{"formula": "Cs2Na2PoTe", "sg": "Imma", "xc": "r2SCAN+SOC", "remark": "doubtful: it includes the strain energy of another functional's geometry", "ΔE_mix vs. P4/nmm CsNaPo and P4/nmm CsNaTe [meV atom⁻¹]": 2.127}